Relaxed structures from a DFT study of In on Ga's site at the perfect basal screw dislocation in GaN (P63mc)

They can include metastable forms and reference structures, such as a clean host or a free molecule. Learned potentials proposed many of the starting structures, and made any amorphous part.

The defect in the dipole's cell (Ga287InN288), relaxed in r2SCAN:
576
Lattice="16.6421 -15.5336 1.5917 16.5744 15.5336 -1.592 0 0 12.7345" pbc="T T T"
N 23.267 7.453 -0.692
Ga 10.367 8.076 -0.621
N 12.208 7.447 -0.473
Ga 21.43 8.098 -0.52
N 21.435 10.049 -0.497
Ga 12.213 10.664 -0.482
N 21.433 4.873 -0.417
Ga 12.22 5.498 -0.417
N 17.737 7.459 -0.41
Ga 15.897 8.091 -0.399
N 15.9 10.041 -0.4
Ga 17.739 10.681 -0.397
Ga 21.412 2.917 -0.266
N 15.903 4.866 -0.315
Ga 17.739 5.509 -0.328
N 17.736 12.631 -0.322
Ga 15.897 13.265 -0.295
N 12.203 2.262 -0.184
N 17.722 2.276 -0.14
Ga 15.89 2.916 -0.148
N 15.915 -0.319 0.141
Ga 17.739 0.33 0.122
N 21.453 -0.325 0.206
Ga 12.237 0.317 0.181
N 3.861 2.275 0.209
Ga 29.746 2.911 0.196
N 17.762 -2.906 0.329
Ga 15.924 -2.269 0.301
N 12.244 -2.917 0.389
Ga 21.461 -2.279 0.425
N 10.427 -0.324 0.377
Ga 23.272 0.321 0.379
N 26.014 2.243 0.353
Ga 10.412 -2.267 0.531
Ga 7.609 2.903 0.562
N 7.612 4.852 0.613
Ga 26.053 5.489 0.622
N 10.404 -5.495 0.652
Ga 23.307 -4.864 0.67
N 23.294 -2.914 0.659
Ga 6.701 -4.846 0.935
Ga 24.203 8.089 0.878
N 27.017 -5.508 0.95
N 6.69 -2.891 0.963
Ga 24.224 2.896 0.992
N 24.22 4.846 0.965
Ga 9.443 5.487 0.967
N 9.432 7.438 0.956
Ga 27.029 -2.279 1.076
N 20.501 7.46 1.085
Ga 13.135 8.085 1.127
N 13.14 10.033 1.115
Ga 20.504 10.681 1.112
N 28.861 -2.923 1.211
Ga 4.854 -2.27 1.174
N 27.054 -0.334 1.246
N 9.392 2.248 1.244
N 13.146 4.859 1.199
Ga 20.502 5.51 1.178
N 14.975 7.453 1.193
Ga 18.661 8.095 1.174
N 18.665 10.045 1.185
Ga 14.977 10.674 1.194
Ga 6.644 0.35 1.317
N 18.665 4.872 1.269
Ga 14.981 5.503 1.264
N 14.978 12.623 1.281
Ga 18.659 13.268 1.278
N 4.838 -0.319 1.391
Ga 28.859 0.315 1.425
N 20.47 2.271 1.371
Ga 13.134 2.912 1.398
Ga 18.647 2.921 1.427
N 32.538 -0.318 1.459
Ga 1.15 0.328 1.482
N 14.966 2.271 1.459
N 15.004 -13.264 1.725
N 18.682 -0.317 1.731
Ga 14.992 0.323 1.714
Ga 20.507 0.336 1.748
Ga 18.68 -12.613 1.753
N 13.17 -0.323 1.789
N 28.817 2.262 1.78
Ga 4.794 2.925 1.841
N 18.698 -10.663 1.913
Ga 15.016 -10.031 1.921
N 15.004 -2.91 1.908
Ga 18.689 -2.268 1.91
Ga 26.989 2.906 1.946
N 13.181 -10.675 1.986
Ga 20.534 -10.023 2
N 15.008 -8.081 1.993
Ga 18.694 -7.44 2.01
N 18.696 -5.49 2.001
Ga 15.007 -4.859 1.994
N 20.526 -2.904 2.017
Ga 13.168 -2.272 1.955
Ga 9.444 0.319 1.96
N 6.59 2.242 2.026
N 20.533 -8.075 2.098
Ga 13.168 -7.447 2.06
N 13.17 -5.499 2.074
Ga 20.536 -4.857 2.076
N 24.298 -0.325 2.073
N 9.464 -8.091 2.23
N 9.462 -2.905 2.164
N 26.996 4.851 2.175
Ga 6.663 5.487 2.195
Ga 24.237 -7.455 2.307
N 24.244 -5.502 2.28
Ga 9.472 -4.854 2.256
Ga 24.251 -2.27 2.256
N 7.634 -5.49 2.505
Ga 26.082 -4.865 2.527
Ga 7.64 -2.255 2.545
N 23.269 7.442 2.488
N 26.075 -2.915 2.624
N 10.388 4.849 2.599
Ga 23.272 5.486 2.57
Ga 10.366 8.08 2.562
N 23.198 2.232 2.728
N 12.207 7.448 2.711
Ga 21.432 8.091 2.662
N 21.436 10.044 2.686
Ga 12.211 10.666 2.701
N 3.922 -2.901 2.765
Ga 29.782 -2.274 2.829
N 7.686 -0.312 2.757
Ga 26.058 0.315 2.839
Ga 10.376 2.906 2.834
N 21.43 4.874 2.768
Ga 12.219 5.499 2.767
N 17.738 7.458 2.773
Ga 15.898 8.091 2.784
N 15.901 10.04 2.783
Ga 17.74 10.68 2.786
Ga 21.404 2.922 2.924
N 15.904 4.865 2.868
Ga 17.74 5.508 2.855
N 17.737 12.63 2.861
Ga 15.899 13.265 2.888
N 2.08 -0.316 3.048
N 29.791 -0.325 2.999
Ga 3.903 0.339 3.031
N 12.202 2.262 2.999
N 17.722 2.274 3.041
Ga 15.891 2.915 3.035
Ga 31.613 0.322 3.07
N 17.758 -13.26 3.323
Ga 15.927 -12.619 3.332
N 15.925 -0.318 3.32
Ga 17.753 0.328 3.297
N 21.444 -0.321 3.391
Ga 12.236 0.318 3.365
N 3.861 2.275 3.393
Ga 29.746 2.912 3.38
N 15.939 -10.67 3.499
Ga 17.774 -10.026 3.51
N 17.765 -2.904 3.509
Ga 15.927 -2.268 3.483
Ga 23.253 0.346 3.501
N 26.004 2.247 3.534
N 21.463 -10.659 3.593
Ga 12.253 -10.034 3.601
N 17.771 -8.077 3.594
Ga 15.931 -7.443 3.584
N 15.932 -5.493 3.587
Ga 17.771 -4.854 3.584
N 12.243 -2.918 3.573
Ga 21.46 -2.273 3.608
N 10.426 -0.324 3.561
N 12.24 -8.084 3.658
Ga 21.465 -7.444 3.704
N 21.468 -5.492 3.684
Ga 12.243 -4.865 3.671
Ga 10.411 -2.267 3.715
Ga 7.609 2.903 3.746
Ga 10.399 -7.45 3.808
N 10.403 -5.499 3.834
Ga 23.308 -4.854 3.848
N 23.295 -2.901 3.829
N 7.613 4.852 3.797
Ga 26.052 5.492 3.806
N 23.301 -8.093 3.877
N 27.014 -5.503 4.132
Ga 6.7 -4.846 4.119
N 6.69 -2.892 4.146
N 9.431 7.441 4.139
Ga 24.202 8.088 4.059
Ga 24.217 2.904 4.19
N 24.221 4.854 4.15
Ga 9.443 5.489 4.15
Ga 27.023 -2.271 4.256
N 20.5 7.461 4.268
Ga 13.135 8.085 4.31
N 13.139 10.033 4.297
Ga 20.505 10.681 4.294
N 28.856 -2.92 4.393
Ga 4.854 -2.27 4.357
N 27.04 -0.327 4.416
N 9.392 2.248 4.428
N 13.146 4.859 4.382
Ga 14.981 5.503 4.446
Ga 20.5 5.512 4.361
N 14.975 7.453 4.376
Ga 18.661 8.095 4.357
N 18.665 10.046 4.369
Ga 14.977 10.674 4.376
Ga 6.644 0.351 4.501
N 18.663 4.873 4.453
N 14.978 12.623 4.464
Ga 18.66 13.268 4.461
N 4.838 -0.319 4.574
N 32.543 -0.319 4.641
Ga 28.851 0.316 4.604
N 14.965 2.271 4.641
N 20.466 2.274 4.557
Ga 13.133 2.912 4.581
Ga 18.644 2.922 4.611
Ga 1.153 0.329 4.665
N 15.005 -13.264 4.91
Ga 18.68 -12.612 4.936
N 18.681 -0.316 4.913
Ga 14.994 0.322 4.892
Ga 20.505 0.339 4.932
N 13.171 -0.323 4.97
N 28.814 2.262 4.962
Ga 4.795 2.926 5.024
N 18.698 -10.662 5.096
Ga 15.016 -10.031 5.104
N 15.005 -2.91 5.089
Ga 13.168 -2.272 5.137
Ga 18.689 -2.267 5.093
Ga 9.444 0.319 5.144
Ga 26.987 2.907 5.128
N 13.181 -10.674 5.169
Ga 20.534 -10.023 5.183
N 15.008 -8.081 5.176
Ga 13.168 -7.447 5.242
Ga 18.694 -7.44 5.193
N 18.696 -5.49 5.184
Ga 15.007 -4.859 5.176
N 20.526 -2.903 5.198
N 24.291 -0.314 5.211
N 6.59 2.242 5.21
N 20.533 -8.075 5.28
N 13.17 -5.499 5.257
Ga 20.537 -4.855 5.259
N 9.462 -2.905 5.348
N 9.465 -8.089 5.414
Ga 9.472 -4.855 5.438
Ga 24.246 -2.257 5.428
N 26.997 4.853 5.358
Ga 6.664 5.489 5.379
Ga 24.236 -7.451 5.49
N 24.243 -5.497 5.46
N 7.634 -5.491 5.687
Ga 26.08 -4.858 5.709
Ga 7.64 -2.255 5.728
Ga 23.27 5.5 5.75
N 23.267 7.452 5.671
Ga 10.366 8.082 5.744
N 26.071 -2.908 5.805
N 10.388 4.85 5.782
Ga 21.431 8.097 5.844
N 3.923 -2.901 5.948
N 7.686 -0.312 5.941
N 23.198 2.244 5.909
N 12.207 7.449 5.894
N 21.436 10.048 5.869
Ga 12.212 10.667 5.883
Ga 29.783 -2.273 6.01
Ga 26.049 0.316 6.017
Ga 10.377 2.907 6.017
N 21.429 4.88 5.952
Ga 12.219 5.499 5.951
Ga 17.737 5.51 6.038
N 17.737 7.459 5.956
Ga 15.897 8.091 5.967
N 15.901 10.041 5.966
Ga 17.739 10.681 5.969
N 17.737 12.631 6.045
Ga 21.402 2.927 6.107
N 15.902 4.865 6.051
Ga 15.898 13.266 6.071
N 2.08 -0.316 6.232
N 29.797 -0.324 6.173
Ga 3.903 0.34 6.215
Ga 31.618 0.322 6.249
N 12.203 2.262 6.183
N 17.718 2.275 6.223
Ga 15.888 2.916 6.218
N 17.759 -13.259 6.506
Ga 15.928 -12.618 6.515
N 15.917 -0.319 6.5
Ga 12.238 0.317 6.547
Ga 17.743 0.328 6.474
N 21.444 -0.317 6.575
N 3.861 2.275 6.576
Ga 29.747 2.914 6.561
N 15.939 -10.669 6.682
Ga 17.774 -10.026 6.693
N 17.762 -2.906 6.69
Ga 15.925 -2.268 6.665
N 10.428 -0.324 6.744
Ga 23.256 0.355 6.656
N 26.002 2.252 6.715
N 21.463 -10.657 6.777
Ga 12.254 -10.033 6.783
N 12.24 -8.082 6.841
N 17.771 -8.077 6.777
Ga 15.931 -7.443 6.767
N 15.931 -5.494 6.77
Ga 17.77 -4.855 6.766
N 12.244 -2.917 6.756
Ga 21.458 -2.271 6.791
Ga 21.465 -7.446 6.886
N 21.469 -5.496 6.864
Ga 12.244 -4.864 6.854
Ga 10.412 -2.267 6.898
Ga 7.609 2.903 6.93
Ga 10.4 -7.446 6.99
N 10.404 -5.495 7.017
Ga 23.306 -4.852 7.028
N 23.292 -2.899 7.004
N 7.613 4.852 6.98
Ga 26.055 5.503 6.986
N 23.303 -8.091 7.06
Ga 24.202 8.091 7.242
N 27.014 -5.5 7.313
Ga 6.701 -4.846 7.301
N 6.69 -2.891 7.33
N 24.225 4.88 7.326
Ga 9.443 5.489 7.333
N 9.43 7.442 7.321
Ga 27.028 -2.269 7.435
Ga 24.216 2.934 7.362
N 20.498 7.47 7.45
Ga 4.854 -2.27 7.541
Ga 20.494 5.523 7.541
Ga 13.135 8.086 7.493
Ga 18.659 8.099 7.541
N 13.14 10.034 7.48
Ga 20.504 10.682 7.478
N 28.859 -2.921 7.574
N 27.072 -0.325 7.577
N 9.392 2.248 7.611
N 13.146 4.859 7.566
N 18.66 4.874 7.635
Ga 14.981 5.503 7.631
N 14.975 7.453 7.56
N 18.663 10.048 7.553
Ga 14.977 10.675 7.56
N 14.978 12.624 7.647
Ga 18.659 13.268 7.645
Ga 6.645 0.351 7.684
N 20.46 2.276 7.738
N 4.839 -0.319 7.758
N 32.541 -0.318 7.826
Ga 1.152 0.329 7.849
Ga 28.872 0.32 7.779
N 14.966 2.271 7.826
Ga 13.134 2.912 7.765
Ga 18.638 2.923 7.792
N 15.005 -13.263 8.092
Ga 18.681 -12.612 8.12
N 18.658 -0.319 8.087
Ga 14.995 0.322 8.077
Ga 20.48 0.337 8.105
N 28.817 2.265 8.144
N 13.171 -0.323 8.154
Ga 4.795 2.926 8.208
N 18.698 -10.661 8.28
Ga 15.016 -10.03 8.287
N 15.006 -2.91 8.274
Ga 13.169 -2.271 8.321
Ga 18.685 -2.268 8.273
N 24.355 -0.323 8.317
Ga 9.444 0.319 8.327
Ga 26.99 2.914 8.303
N 13.182 -10.672 8.351
Ga 20.535 -10.021 8.368
N 15.009 -8.08 8.359
Ga 13.169 -7.446 8.426
Ga 18.693 -7.442 8.376
N 13.17 -5.498 8.441
N 18.693 -5.493 8.367
Ga 15.008 -4.859 8.36
Ga 20.534 -4.864 8.437
N 20.519 -2.918 8.371
N 6.59 2.242 8.393
N 20.534 -8.072 8.465
N 9.463 -2.904 8.531
N 26.997 4.858 8.539
N 9.467 -8.08 8.596
N 24.242 -5.49 8.644
Ga 9.472 -4.853 8.622
Ga 24.255 -2.255 8.593
Ga 6.663 5.489 8.561
Ga 24.235 -7.446 8.673
N 7.634 -5.488 8.871
Ga 26.083 -4.858 8.892
Ga 7.64 -2.255 8.912
Ga 23.268 5.502 8.932
N 23.268 7.455 8.856
Ga 10.367 8.079 8.926
N 26.077 -2.908 8.986
N 23.21 2.375 9.049
N 10.388 4.85 8.965
Ga 21.43 8.096 9.029
N 3.922 -2.9 9.132
N 7.687 -0.311 9.124
N 21.42 4.904 9.134
Ga 12.22 5.498 9.134
N 12.208 7.448 9.078
N 17.738 7.46 9.141
N 21.435 10.048 9.053
Ga 12.212 10.667 9.066
Ga 29.782 -2.273 9.193
Ga 26.09 0.315 9.161
Ga 10.377 2.907 9.201
N 15.904 4.865 9.236
Ga 17.739 5.51 9.223
Ga 15.897 8.092 9.151
N 15.9 10.041 9.15
Ga 17.738 10.682 9.153
N 17.736 12.632 9.229
Ga 21.393 2.957 9.274
Ga 15.897 13.266 9.255
N 2.079 -0.315 9.416
N 29.794 -0.323 9.36
Ga 3.903 0.34 9.399
Ga 31.616 0.322 9.436
N 12.203 2.263 9.367
N 17.721 2.274 9.41
Ga 15.89 2.915 9.404
N 17.759 -13.259 9.69
Ga 15.928 -12.618 9.699
N 21.312 -0.364 9.749
N 15.918 -0.319 9.687
Ga 12.238 0.317 9.731
Ga 17.745 0.326 9.662
Ga 29.747 2.913 9.746
N 3.861 2.275 9.76
N 15.938 -10.669 9.866
Ga 17.774 -10.026 9.877
N 12.245 -2.916 9.94
N 17.765 -2.905 9.876
Ga 15.926 -2.268 9.85
N 10.428 -0.324 9.928
N 26.01 2.251 9.896
N 21.464 -10.657 9.96
Ga 12.256 -10.031 9.966
N 12.241 -8.081 10.025
N 17.77 -8.077 9.961
Ga 15.931 -7.443 9.951
N 15.932 -5.493 9.954
Ga 12.245 -4.863 10.038
Ga 17.77 -4.855 9.95
Ga 21.434 -2.293 9.971
In 23.27 0.376 9.993
Ga 21.466 -7.441 10.071
N 21.47 -5.486 10.051
Ga 10.412 -2.268 10.082
Ga 7.609 2.903 10.113
N 23.302 -8.09 10.242
Ga 10.402 -7.442 10.173
N 10.405 -5.492 10.201
Ga 23.309 -4.838 10.212
N 23.299 -2.87 10.195
N 7.613 4.853 10.163
Ga 26.066 5.51 10.173
Ga 24.202 8.09 10.428
N 27.016 -5.505 10.494
Ga 6.7 -4.846 10.486
N 6.69 -2.891 10.514
Ga 24.246 2.973 10.525
N 24.23 4.899 10.522
Ga 9.443 5.489 10.517
N 9.431 7.442 10.505
Ga 27.024 -2.271 10.621
N 20.499 7.469 10.639
Ga 4.854 -2.27 10.724
N 13.147 4.858 10.749
Ga 20.497 5.521 10.733
N 14.975 7.453 10.743
Ga 13.135 8.085 10.677
Ga 18.659 8.098 10.726
N 13.139 10.033 10.664
N 18.663 10.048 10.736
Ga 14.976 10.675 10.744
Ga 20.504 10.682 10.662
N 28.859 -2.919 10.758
N 27.044 -0.323 10.769
N 9.392 2.248 10.794
N 18.663 4.874 10.821
Ga 14.981 5.503 10.814
N 14.977 12.624 10.831
Ga 18.659 13.268 10.829
N 4.838 -0.319 10.942
Ga 6.644 0.351 10.868
N 20.472 2.273 10.919
Ga 13.134 2.912 10.949
N 32.54 -0.318 11.011
Ga 1.151 0.328 11.033
Ga 28.856 0.316 10.965
N 14.966 2.27 11.011
Ga 18.646 2.923 10.978
N 15.005 -13.263 11.276
Ga 18.68 -12.612 11.304
N 13.171 -0.323 11.339
N 18.651 -0.319 11.294
Ga 14.995 0.322 11.263
Ga 20.465 0.334 11.308
N 28.817 2.262 11.328
Ga 4.794 2.926 11.391
N 13.181 -10.673 11.536
N 18.698 -10.662 11.463
Ga 15.016 -10.031 11.471
N 15.008 -8.081 11.543
Ga 15.008 -4.859 11.544
N 15.006 -2.909 11.458
Ga 13.168 -2.271 11.505
Ga 18.683 -2.27 11.464
Ga 9.444 0.319 11.511
Ga 26.99 2.904 11.494
Ga 20.534 -10.022 11.55
N 20.533 -8.073 11.647
Ga 13.168 -7.446 11.611
Ga 18.693 -7.441 11.56
N 13.17 -5.498 11.625
N 18.694 -5.492 11.552
Ga 20.534 -4.862 11.63
N 20.52 -2.913 11.574
N 6.59 2.242 11.576
N 9.463 -2.904 11.715
N 24.371 -0.379 11.748
N 26.997 4.851 11.724
Ga 6.663 5.488 11.745
N 9.469 -8.077 11.78
N 24.243 -5.492 11.826
Ga 9.472 -4.854 11.807
Ga 24.269 -2.302 11.83
Ga 24.235 -7.449 11.855
N 7.634 -5.489 12.056
Ga 26.09 -4.873 12.077
Ga 7.64 -2.255 12.095
N 10.388 4.85 12.149
Ga 23.269 5.503 12.128
N 26.094 -2.93 12.175
N 3.922 -2.9 12.316
N 7.687 -0.311 12.308
N 23.205 2.21 12.259
Ga 29.781 -2.274 12.378
Ga 26.092 0.306 12.404
Ga 10.377 2.907 12.384
N 29.786 -0.324 12.545
N 2.079 -0.315 12.6
Ga 3.902 0.339 12.582
Ga 31.611 0.321 12.619
N 17.759 -13.259 12.873
Ga 15.927 -12.619 12.883
N 15.938 -10.669 13.05
N 21.463 -10.657 13.144
Ga 17.774 -10.026 13.061
N 17.771 -8.077 13.146
Ga 15.931 -7.443 13.136
N 15.931 -5.494 13.138
Ga 17.77 -4.856 13.135
Ga 12.255 -10.034 13.152
N 12.24 -8.083 13.21
N 21.467 -5.497 13.237
Ga 12.244 -4.864 13.222
Ga 21.464 -7.447 13.256
N 23.303 -8.091 13.426
Ga 10.401 -7.446 13.361
